DFT results

Sb lattice diffusion in face-centred cubic Cu by PBEsol (remark: the same calculation in r2SCAN missed its lab check) → migration barrier of the Sb_Cu–V_Cu complex 0.89 eV